Computed values

formula, system, functional, remark, result
LaO glass (atomic ratio La:O = 40:60), carbon at the lanthanum position (CLa), HSE, this method failed its lab check; a learned potential made the glass, "σ[ε(+1/0)] over sites, level referenced to the VBM 0.48 eV; σ[ε(0/-1)] over sites, level referenced to the VBM 0.78 eV; σ[ε(+1/-1)] over sites, level referenced to the VBM 0.25 eV"
amorphous Si4O5N2, C on N's site, HSE, this method failed its lab check in oxides; a learned potential made the glass; HSE06 spreads holes too much in silica; often metastable; the carrier often lies away from the defect, "σ[ε(+2/+1)] over sites, level referenced to the VBM 0.55 eV"